| Crystal | Theory | Remark | Activation barrier from the adsorbed reactant [eV] |
|---|---|---|---|
| dissociation of adsorbed Al(CH3CH(CH2)CH3)(Cp) into adsorbed Al(CH3CH(CH2)CH3) and adsorbed Cp on the Al/Rh-terminated RhAl(110) surface | r2SCAN+rVV10//rev-vdW-DF2 | the same calculation in rev-vdW-DF2 missed its lab check | 0.33 |